Simulation summary

y-Y2Si2O7(010) surface, terminated by half a layer of Y, with 2 O beneath, from the bulk band edges; hybrid DFT (HSE06); electron affinity χ: -0.18 eV
BiOSe(101) surface [I4/mmm, #139], Bi-terminated, with O beneath, from the bulk band edges; hybrid DFT (HSE06); electron affinity χ: 3.33 eV
NaEuAsS4 [Ama2], (120) surface, ending in half a plane of S over half a plane of EuS2, half a plane of S and As, from the bulk band edges; hybrid DFT (HSE06); electron affinity χ: 4.51 eV
Cu2HgSiTe3S(010) surface [Cm, #8], CuTe-terminated, with HgSiTeS beneath, from the bulk band edges; hybrid DFT (HSE06); electron affinity χ: 4.75 eV
ordered CdGeAs1.5P0.5(100) surface [C2, #5], terminated by half a layer of As, with CdGe beneath, from the bulk band edges; hybrid DFT (HSE06); electron affinity χ: 4.47 eV
Ge2SeS3 [Cm], (20-1) surface, ending in S over S and 2 Ge, from the bulk band edges; hybrid DFT (HSE06); electron affinity χ: 4.33 eV
Ba2GeO4(001) surface [P21/c, #14], Ba-terminated, with O beneath, from the bulk band edges; hybrid DFT (HSE06); electron affinity χ: -0.67 eV
AgMg2InS4(110) surface [I-42m, #121], Mg2S2-terminated, with AgInS2 beneath, from the bulk band edges; hybrid DFT (HSE06); electron affinity χ: 3.94 eV
Ca2MgSb2 [Cmc21], (100) surface, ending in Ca2MgSb2 over Ca2MgSb2, from the bulk band edges; hybrid DFT (HSE06); electron affinity χ: 3.11 eV
Ba2FeGe2O7 [P-421m], (100) surface, ending in Ba over O and GeO, from the bulk band edges; r2SCAN+U; electron affinity χ: -0.04 eV
NaPTeO5(10-1) surface [P-1, #2], Na-terminated, with O beneath, from the bulk band edges; DFT (r2SCAN); electron affinity χ: 1.57 eV
BaTeO3(010) surface [P21/m, #11], O-terminated, with BaTeO beneath, from the bulk band edges; hybrid DFT (HSE06); electron affinity χ: 2.61 eV
CuMnCrO4(011) surface [Imma, #74], Mn-terminated, with Cu beneath, from the bulk band edges; DFT (r2SCAN); electron affinity χ: 2.30 eV
Na2PdO3(10-1) surface [C2/m, #12], O-terminated, with Na2PdO beneath, from the bulk band edges; DFT (r2SCAN); electron affinity χ: 3.36 eV
GdAl22O34(001) surface [P-1, #2], terminated by 2 Al, with 8 O beneath, from the bulk band edges; DFT (r2SCAN); electron affinity χ: 2.84 eV
LiSrBi(001) surface [Pnma, #62], Sr-terminated, with Bi beneath, from the bulk band edges; hybrid DFT (HSE06); electron affinity χ: 1.24 eV
AgSiF5(110) surface [C2/c, #15], F-terminated, with F beneath, from the bulk band edges; DFT (r2SCAN); electron affinity χ: 4.94 eV
La3AlCrS7(10-1) surface [P21, #4], terminated by 0.5 S (out of LaS), with half a layer of Cr, S, S, LaS0.5 (out of LaS) and LaS beneath, from the bulk band edges; DFT (r2SCAN); electron affinity χ: 3.83 eV
CuZrF6(111) surface [P-1, #2], F-terminated, with 2 F beneath, from the bulk band edges; DFT (r2SCAN); electron affinity χ: 6.09 eV
SnSi2O6(110) surface [C2/c, #15], O-terminated, with SnO beneath, from the bulk band edges; DFT (r2SCAN); electron affinity χ: 3.64 eV
TaNiGa(100) surface [F-43m, #216], Ni-terminated, with TaGa beneath, from the bulk band edges; hybrid DFT (HSE06); electron affinity χ: 4.35 eV
AgMg2AlSe4(001) surface [I-42m, #121], terminated by half a layer of Mg, with 2 Se beneath, from the bulk band edges; r2SCAN+rVV10; electron affinity χ: 4.74 eV
RbTbSe2 [R-3m], (0001) surface, ending in half a plane of Rb over Se, from the bulk band edges; hybrid DFT (HSE06) (remark: The ionisation energy lies outside the usual range, so it may be wrong; 4f levels left out); electron affinity χ: -0.62 eV
La2TiVO6(010) surface [P21/c, #14], O-terminated, with O and La beneath, from the bulk band edges; hybrid DFT (HSE06); electron affinity χ: 2.13 eV
MnTiO4(10-1) surface [P21/c, #14], terminated by 2 O, with MnTi beneath, from the bulk band edges; hybrid DFT (HSE06); electron affinity χ: 6.20 eV
CsV3O6(SeO3)2(10-10) surface [P63, #173], O-terminated, with half a layer of O, half a layer of O and CsVSe beneath, from the bulk band edges; hybrid DFT (HSE06); electron affinity χ: 4.73 eV
Zn3Se2S(010) surface [Cc, #9], Zn2SeS-terminated, with Zn2SeS beneath, from the bulk band edges; DFT (r2SCAN); electron affinity χ: 3.93 eV
ordered AgGaTe0.5S1.5(20-1) surface [C2, #5], S-terminated, with Ga beneath, from the bulk band edges; DFT (r2SCAN); electron affinity χ: 4.49 eV
BaLaAgTe2S(011) surface [Cmcm, #63], Ag-terminated, with Te beneath, from the bulk band edges; hybrid DFT (HSE06); electron affinity χ: 3.94 eV
Y3TaO7(110) surface [Cmcm, #63], terminated by half a layer of O, with 2 O and Y beneath, from the bulk band edges; hybrid DFT (HSE06); electron affinity χ: 1.81 eV
CaMg2Bi2(0001) surface [P-3m1, #164], terminated by half a layer of Ca, with Bi beneath, from the bulk band edges; r2SCAN+rVV10; electron affinity χ: 1.38 eV
Y2Si4CN6(010) surface [P21/c, #14], Si-terminated, with 2 N beneath, from the bulk band edges; DFT (r2SCAN); electron affinity χ: 0.64 eV